At the RPBE//r2SCAN+rVV10 level, the etch step (*O)Si(CH3)3 + HBr(g) → (*O)SiBr(CH3)2 + CH4(g) (HBr replacing CH3) on α-cristobalite SiO2(101) with 2.4 OSiMe3 and 2.4 OH per nm² (1.63 nm² cell) (remark: r2SCAN+rVV10 missed its lab check on barriers) shows an E_a from the adsorbed state of 0.91 eV, a TS energy relative to separated reactants of 1.44 eV, an E_a,rev (from the adsorbed products) of 2.23 eV and a highest overall barrier between any state and a later state, with the desorption step counted of 1.44 eV.